First-principles data

Calculations on a H(P) center in tetragonal InAlP2 (space group P-4m2, #115) with r²SCAN with HSE06 band edges (remark: a charge may not be stable) yield a q_min (lowest stable charge state) of -2 e.

Calculations on a Pd(Al) center in cubic Ga3AlP4 (space group P-43m, #215) (an ordered alloy) with HSE06 (remark: a charge may not be stable) yield a q_min (lowest stable charge state) of -3 e.

With HSE06, we obtain for a B(O) center in sinoite (disilicon dinitride oxide) (remark: a further charge may be stable) a q_min (lowest stable charge state) of -3 e.

With r²SCAN with HSE06 band edges, we obtain for a Bi(Si) center in tetragonal hafnium silicate (space group I41/amd, #141) (remark: a further charge may be stable; the carriers may be the host's own; a charge may not be stable; this method missed its lab check) a q_min (lowest stable charge state) of -5 e.

Calculations on Mn on Zr's site in Pb2ZrTiO6 (space group R3m) with DD-RSH-CAM (remark: the carriers may be the host's own; a charge may not be stable; a further charge may be stable; this method missed its lab check) yield a q_min (lowest stable charge state) of -3 e.

Calculations on a Mg(i) center in cubic Zn4SeS3 (space group P-43m, #215) (an ordered alloy) with r²SCAN with HSE06 band edges (remark: a lower state may be missing; the guest may have taken a host atom's site; a further charge may be stable) yield a q_min (lowest stable charge state) of 0.00 e.

Calculations on a C(Ti) center in rhombohedral BTO with DD-RSH-CAM yield a q_min (lowest stable charge state) of 0.00 e.

With DD-RSH-CAM, we obtain for a Ca(Al) center in alpha-aluminium fluoride (space group R-3c, #167) (remark: a further charge may be stable; this method missed its lab check) a q_min (lowest stable charge state) of -1 e.

Calculations on a Mn(i) center in corundum-type gallium(III) oxide with DD-RSH-CAM (remark: a lower state may be missing; a further charge may be stable; this method missed its lab check) yield a q_min (lowest stable charge state) of 0.00 e.

Calculations on a P(Al) center in monoclinic InAl7N8 (space group Cm, #8) (an ordered alloy, on the 2a site with 4 N neighbours at a mean 1.91 Å) with DD-RSH-CAM yield a q_min (lowest stable charge state) of -2 e.

Calculations on interstitial Ni in alpha-quartz GeO2 (space group P3121) with r²SCAN with HSE06 band edges (remark: a lower state may be missing; a charge may not be stable) yield a q_min (lowest stable charge state) of -1 e.

With r²SCAN+rVV10 with HSE06 band edges, we obtain for interstitial Ru in stibnite Sb2S3 (space group Pnma) (remark: a lower state may be missing) a q_min (lowest stable charge state) of -4 e.

Calculations on a Ge(Al) center in cubic Al4Sb3As (space group P-43m, #215) (an ordered alloy) with DD-RSH-CAM (remark: a lower state may be missing; a charge may not be stable; a further charge may be stable; this method missed its lab check) yield a q_min (lowest stable charge state) of -1 e.

Calculations on an In(Bi) center in orthorhombic strontium bismuth tantalate (space group Cmc21, #36) with r²SCAN with HSE06 band edges (remark: a further charge may be stable; a lower state may be missing) yield a q_min (lowest stable charge state) of -2 e.

Calculations on a H(Sb) center in cubic Al8SbAs7 (space group F-43m, #216) (an ordered alloy) with HSE06 (remark: a charge may not be stable; a further charge may be stable) yield a q_min (lowest stable charge state) of -2 e.

With HSE06, we obtain for a Ti(i) center in cubic MgZn7Se8 (space group F-43m, #216) (an ordered alloy) (remark: a lower state may be missing; a further charge may be stable; this method missed its lab check) a q_min (lowest stable charge state) of 0.00 e.

Calculations on an Er(Mo) center in molybdenite (molybdenum disulphide) (space group P63/mmc, #194) with DD-RSH-CAM (remark: this method missed its lab check) yield a q_min (lowest stable charge state) of -2 e.

With HSE06, we obtain for a C(Al) center in tetragonal GaAlSb2 (space group P-4m2, #115) (an ordered alloy) (remark: a charge may not be stable; this method missed its lab check) a q_min (lowest stable charge state) of -1 e.

With r²SCAN+rVV10 with HSE06 band edges, we obtain for an Ag(i) center in zinc telluride (remark: a lower state may be missing; the guest may have taken a host atom's site) a q_min (lowest stable charge state) of -1 e.

Calculations on a Mo(i) center in monoclinic zirconium dioxide with HSE06 (remark: a lower state may be missing; a charge may not be stable; this method missed its lab check) yield a q_min (lowest stable charge state) of -2 e.

Calculations on an Au(Al) center in YAG (YAG) (space group Ia-3d, #230) (on the 24d site with 4 O neighbours at a mean 1.77 Å) with r²SCAN with HSE06 band edges yield a q_min (lowest stable charge state) of -2 e.

With DD-RSH-CAM, we obtain for an Y(Si) center in alpha-silicon nitride (on the 6c site with 4 N neighbours at a mean 1.74 Å) (remark: the carriers may be the host's own; a charge may not be stable; this method missed its lab check) a q_min (lowest stable charge state) of -5 e.

Calculations on a Rh(Pb) center in tetragonal PTO with DD-RSH-CAM yield a q_min (lowest stable charge state) of -1 e.

Calculations on Au on As's site in As2Se3 (space group C2/m) (on the 4i site with 3 Se neighbours at a mean 2.47 Å) with DD-RSH-CAM (remark: a lower state may be missing; a further charge may be stable; this method missed its lab check) yield a q_min (lowest stable charge state) of -2 e.

With DD-RSH-CAM, we obtain for a K(Ta) center in orthorhombic tantalum(V) nitride (space group Cmcm, #63) (on the 8f site with 6 N neighbours at a mean 2.09 Å) (remark: a lower state may be missing) a q_min (lowest stable charge state) of -4 e.

With DD-RSH-CAM, we obtain for a Sn(Mg) center in cubic Mg3CdTe4 (space group P-43m, #215) (an ordered alloy) (remark: a charge may not be stable) a q_min (lowest stable charge state) of -2 e.

Calculations on a C(Al) center in magnesium aluminate spinel (space group Fd-3m, #227) with HSE06 (remark: a further charge may be stable; this method missed its lab check) yield a q_min (lowest stable charge state) of -3 e.

Calculations on interstitial N in MgZn3Se4 (space group P-43m) (an ordered alloy) with DD-RSH-CAM (remark: a lower state may be missing; a further charge may be stable; this method missed its lab check) yield a q_min (lowest stable charge state) of -1 e.

With DD-RSH-CAM, we obtain for a Sb(Zn) center in zinc-blende ZnS (remark: a charge may not be stable; a further charge may be stable) a q_min (lowest stable charge state) of -2 e.